Simulation summary

tetragonal Co2Ni4Sc (No. 139) | DFT-r2SCAN | CIELAB lightness L*: 82 | color coordinate a*: 2 | yellowness (b*): -1 | C*_ab: 2
Ca3MgO (Pm-3m) | DFT-r2SCAN | CIELAB lightness L*: 68 | color coordinate a*: 5 | yellowness (b*): -10 | C*_ab: 11
Au4In3Sn3 (Cm) | DFT-r2SCAN | CIELAB lightness L*: 90 | color coordinate a*: 1 | yellowness (b*): 2 | C*_ab: 2
monoclinic AuBa4Br2Ir (No. 10) | r2SCAN+rVV10 | CIELAB lightness L*: 55 | color coordinate a*: 5 | yellowness (b*): -6 | C*_ab: 8
rhombohedral GaMn2Pd4Sb (No. 166) | DFT-r2SCAN | CIELAB lightness L*: 71 | color coordinate a*: 6 | yellowness (b*): 4 | C*_ab: 7
BaSrMgNbO6 (F-43m) | DFT-r2SCAN | CIELAB lightness L*: 33 | color coordinate a*: -2 | yellowness (b*): -9 | C*_ab: 9
Pt3AgGa2 (P4/mmm) | DFT-r2SCAN | CIELAB lightness L*: 78 | color coordinate a*: 1 | yellowness (b*): 2 | C*_ab: 2
hexagonal Ag3LaPd2 (No. 191) | DFT-r2SCAN | CIELAB lightness L*: 76 | color coordinate a*: 3 | yellowness (b*): 1 | C*_ab: 3
TiRh5P (P4/mmm) | DFT-r2SCAN | CIELAB lightness L*: 79 | color coordinate a*: 1 | yellowness (b*): -7 | C*_ab: 7
Sc4Ni5Al (P4/mmm) | DFT-r2SCAN | CIELAB lightness L*: 69 | color coordinate a*: 3 | yellowness (b*): 1 | C*_ab: 4
GaNbS2 (P-6m2) | DFT-r2SCAN | CIELAB lightness L*: 74 | color coordinate a*: -3 | yellowness (b*): 1 | C*_ab: 3
monoclinic As4Li5Si2 (No. 12) | DFT-r2SCAN | CIELAB lightness L*: 60 | color coordinate a*: -4 | yellowness (b*): -7 | C*_ab: 8
tetragonal Ir4Mg (No. 87) | DFT-r2SCAN | CIELAB lightness L*: 86 | color coordinate a*: 0.00 | yellowness (b*): -2 | C*_ab: 2
Sc2Pd2GaAl3 (Cm) | DFT-r2SCAN | CIELAB lightness L*: 78 | color coordinate a*: 1 | yellowness (b*): 6 | C*_ab: 6
orthorhombic Hf3N6P (No. 36) | DFT-r2SCAN | CIELAB lightness L*: 50 | color coordinate a*: 1 | yellowness (b*): -2 | C*_ab: 2
SrCa3Cu (Pm-3m) | DFT-r2SCAN | CIELAB lightness L*: 85 | color coordinate a*: 0.00 | yellowness (b*): 5 | C*_ab: 5
Zr2GeAs3 (P-4m2) | DFT-r2SCAN | CIELAB lightness L*: 75 | color coordinate a*: -2 | yellowness (b*): -3 | C*_ab: 4
CaNiO3 (I4/mcm) | r2SCAN+U | CIELAB lightness L*: 63 | color coordinate a*: 6 | yellowness (b*): 2 | C*_ab: 6
Y2RuSnC (P4/mmm) | DFT-r2SCAN | CIELAB lightness L*: 77 | color coordinate a*: 0.00 | yellowness (b*): -3 | C*_ab: 3
orthorhombic Ru3Ta (No. 44) | DFT-r2SCAN | CIELAB lightness L*: 85 | color coordinate a*: 0.00 | yellowness (b*): -2 | C*_ab: 2
Ca2Au3InAl4 (P-4m2) | DFT-r2SCAN | CIELAB lightness L*: 80 | color coordinate a*: 2 | yellowness (b*): 5 | C*_ab: 5
La3Mo2N6 (I4/mmm) | DFT-r2SCAN | CIELAB lightness L*: 55 | color coordinate a*: 0.00 | yellowness (b*): -17 | C*_ab: 17
Pd4SbAs (Cmc21) | DFT-r2SCAN | CIELAB lightness L*: 80 | color coordinate a*: 1 | yellowness (b*): 2 | C*_ab: 2
hexagonal AlGaTh (No. 187) | DFT-r2SCAN | CIELAB lightness L*: 79 | color coordinate a*: 4 | yellowness (b*): 1 | C*_ab: 4
rhombohedral Au2SbY (No. 160) | DFT-r2SCAN | CIELAB lightness L*: 78 | color coordinate a*: -2 | yellowness (b*): 4 | C*_ab: 5
tetragonal MoSi (No. 129) | DFT-r2SCAN | CIELAB lightness L*: 78 | color coordinate a*: 0.00 | yellowness (b*): 4 | C*_ab: 4
tetragonal Ga4Ru5Sc (No. 123) | DFT-r2SCAN | CIELAB lightness L*: 68 | color coordinate a*: -3 | yellowness (b*): -6 | C*_ab: 6
Ca2MgPd3Ge4 (P-4m2) | DFT-r2SCAN | CIELAB lightness L*: 83 | color coordinate a*: -3 | yellowness (b*): 29 | C*_ab: 29
Mg3Au4Zn4 (Immm) | DFT-r2SCAN | CIELAB lightness L*: 91 | color coordinate a*: 2 | yellowness (b*): 1 | C*_ab: 2
rhombohedral La3PtRh8 (No. 166) | DFT-r2SCAN | CIELAB lightness L*: 83 | color coordinate a*: 1 | yellowness (b*): 5 | C*_ab: 5
hexagonal AlCTaTi (No. 186) | DFT-r2SCAN | CIELAB lightness L*: 71 | color coordinate a*: 4 | yellowness (b*): -1 | C*_ab: 4
hexagonal Ga3Ge2La3Ni (No. 189) | DFT-r2SCAN | CIELAB lightness L*: 78 | color coordinate a*: 4 | yellowness (b*): -1 | C*_ab: 5